KBaSb (F-43m) by PET-MAD-S 1.6 (machine-learned potential) → lowest zone-centre optic mode frequency (negative when imaginary) 94.18 cm-1
Mn5Ni (P-62m) by r2SCAN meta-GGA → lowest zone-centre optic mode frequency (negative when imaginary) 178.6 cm-1
ScRhPtSn (I-4m2) by PET-MAD-S 1.6 (machine-learned potential) → lowest zone-centre optic mode frequency (negative when imaginary) 80.36 cm-1
NiAgCu2 (I4/mmm) by GGA-PBEsol → lowest zone-centre optic mode frequency (negative when imaginary) 148.9 cm-1
SrLa2 (I4/mmm) by MACE-MPA-0 (machine-learned potential) → lowest zone-centre optic mode frequency (negative when imaginary) 58.87 cm-1
BaGeP2 (I-42d) by GGA-PBEsol → lowest zone-centre optic mode frequency (negative when imaginary) 68.90 cm-1
MgCoB (P4/nmm) by MACE-MPA-0 (machine-learned potential) → lowest zone-centre optic mode frequency (negative when imaginary) 165.8 cm-1
Fe2Pd5 (C2/c) by GGA-PBEsol → lowest zone-centre optic mode frequency (negative when imaginary) 83.09 cm-1
NiNbO4 (C2/m) by MACE-MPA-0 (machine-learned potential) → lowest zone-centre optic mode frequency (negative when imaginary) 94.84 cm-1
Hf3Zr2Se10 (C2/m) by MACE-MPA-0+D3(BJ) (machine-learned potential) → lowest zone-centre optic mode frequency (negative when imaginary) 35.95 cm-1
RbHgTlCl6 (P312) by GGA-PBEsol → lowest zone-centre optic mode frequency (negative when imaginary) 31.42 cm-1, average high-frequency dielectric constant 3.195, direction-averaged n(0) 1.788
FeNi2 (P-62m) by GGA-PBEsol → lowest zone-centre optic mode frequency (negative when imaginary) 42.81 cm-1
Ba2ScO4 (I4/mmm) by MACE-MPA-0 (machine-learned potential) → lowest zone-centre optic mode frequency (negative when imaginary) 78.80 cm-1
Sc4ZrPd5 (P4/mmm) by MACE-MPA-0 (machine-learned potential) → lowest zone-centre optic mode frequency (negative when imaginary) 42.91 cm-1
VNiGa (P-6m2) by MACE-MPA-0 (machine-learned potential) → lowest zone-centre optic mode frequency (negative when imaginary) 36.14 cm-1
SrAu5Zn (I-4m2) by GGA-PBEsol → lowest zone-centre optic mode frequency (negative when imaginary) 29.39 cm-1
BaRh2Zn (R3m) by PET-OMat-S (machine-learned potential) → lowest zone-centre optic mode frequency (negative when imaginary) 50.86 cm-1
La2AgSn2 (P4/mbm) by GGA-PBEsol → lowest zone-centre optic mode frequency (negative when imaginary) 33.47 cm-1
ScPt3Ga3 (R-3) by GGA-PBEsol → lowest zone-centre optic mode frequency (negative when imaginary) 66.54 cm-1
Hf2Ti2C3N (R-3m) by GGA-PBEsol → lowest zone-centre optic mode frequency (negative when imaginary) 112.7 cm-1
CdHg2Zn2Te5 (C2) by Stillinger-Weber (force field) → lowest zone-centre optic mode frequency (negative when imaginary) 59.61 cm-1
barium cuprate (P3121) by MACE-MPA-0 (machine-learned potential) → lowest zone-centre optic mode frequency (negative when imaginary) 77.11 cm-1
AsSeCl (P63mc) by DFT-LDA → lowest zone-centre optic mode frequency (negative when imaginary) 27.58 cm-1
HfTaGe (I4/mmm) by MACE-MPA-0 (machine-learned potential) → lowest zone-centre optic mode frequency (negative when imaginary) 78.52 cm-1